First-principles data

We ran r2SCANh on W3MoSe8 (#187) and found that its calculated largest energy gap near the Fermi level is 1.534 eV and its calculated occupied-unoccupied gap is 1.534 eV.

We ran GGA-PBEsol on the point defect v_V^{0} in TiVO3 (#155) (40-atom cell, chemical potentials of the pure elements) (remark: doubtful) and found that its E_form is 1.75 eV.